First-principles data

Calculations on a silicon dopant on a phosphorus site (Si_P) in orthorhombic Ag3PSe4 (Pmn21, #31) (on 1 of 4 sublattice sites) with HSE yield a computed widest DOS gap near the Fermi level EF of 1.425 eV and a computed HOMO-LUMO energy gap ΔEHL of 0.000 eV.